Computed values

compound; case; method; remark; orders of magnitude by which uptake on Ru(0001) is faster than on SiO2 at 250 °C; orders of magnitude by which uptake on Ru(0001) is faster than on SiO2 at 350 °C
bare Ru(0001) surface relative to amorphous SiO2 with 4.1 OH nm⁻²; "initial uptake of bis(ethylcyclopentadienyl)ruthenium after the inhibitor 1,3-dimethylimidazol-2-ylidene (100 Pa; a full layer wherever it stays), at 10 Pa precursor"; transition-state theory on optB88-vdW//r²SCAN+rVV10 (no better than guessing on published processes); "r2SCAN+rVV10 missed its lab check on sticking probabilities; first steps on ideal surfaces, not a film's selectivity; one patch of a glass that a learned potential made; the slab has a lower form; this approach missed its lab check on selectivity; uptake on Ru(0001) is rough; uptake on SiO2 is rough"; -8.2; -7.3